DFT results

We ran r2SCAN ΔSCF on r2SCAN+rVV10 geometries on a surface O atom (bonded to Si, and to Hf of the adsorbate; 0.3 Å below the adsorbate-free surface's top heavy atom) beside the adsorbed product of the step O-Hf(NEtMe)3* + NH3 → O-Hf(NH2)(NEtMe)2* + HNEtMe (earlier: Hf(NEtMe)4 binds at O-H and loses NEtMe as HNEtMe) on α-cristobalite SiO2(101) with 4.9 single silanols per nm² (coverage 0.61 per nm²) (remark: its lab check passed, but had no case like this; the product may have lower forms) and found that its E_B(O 1s) (adsorbate-free surface E_vac = 0, calibrated to one experimental line) is 536.37 eV, its O 1s core-level shift with respect to the substrate line is -1.60 eV, its initial-state contribution to the O 1s core-level shift relative to the substrate peak is -0.95 eV and its O 1s core-level shift from the substrate line (final-state part only) is -0.65 eV.